Computed values

formula & case & functional & remark & result \\
\hline
(111) surface of TiN with a full NH overlayer where the next nitrogen layer would lie & I atom (in I3Ti; bonded to Ti; accepting an H bond from N; one of 3 alike) of the adsorbed product of the step N-H* + TiI4 → N-TiI3* + HI, 1.08 nm⁻² coverage & RPBE ΔSCF on r2SCAN+rVV10 geometries & not checked against measurements; an idealized termination; the product may have lower forms & core-level I 3d5/2 binding-energy shift (relative to I bonded to Ti in gaseous titanium tetraiodide, after adding the adsorbate-free surface's work function) -5.07 eV \\
bare InP (110) substrate & I atom (bonded to In of the surface) of reacted SiH2I2 (split into H2ISi (on In and P) and I (on In)), 0.68 nm⁻² coverage & PBEsol ΔSCF on r2SCAN+rVV10 geometries & not checked against measurements; other products may be lower & I 3d5/2 XPS chemical shift referenced to the I atom bonded to Si in the free SiH$_{2}$I$_{2}$ molecule -2.81 eV \\
bare Rh(111) & I atom (in I3Ti; bonded to Ti, and to Rh of the surface) of reacted TiI4 (split into I3Ti (on Rh) and I (on Rh)), coverage 1.01 per nm² & PBEsol ΔSCF on r2SCAN+rVV10 geometries & not checked against measurements; other products may be lower & core-level I 3d5/2 binding-energy shift (relative to I bonded to Ti in gaseous titanium tetraiodide, after adding the adsorbate-free surface's work function) -1.37 eV \\
pristine NiSi(010) in the Pnma setting with b as the smallest lattice parameter & I atom (bonded to 2 Ni of the surface) of reacted TiI4 (split into I2Ti (on Ni and Si), I (on Si) and I (on Ni)), 0.89 nm⁻² coverage & PBEsol ΔSCF on r2SCAN+rVV10 geometries & not checked against measurements; the thin slab distorts; the surface is metastable, as it has a lower form; other products may be lower & core-level I 3d5/2 binding-energy shift (relative to I bonded to Ti in gaseous titanium tetraiodide, after adding the adsorbate-free surface's work function) -2.41 eV \\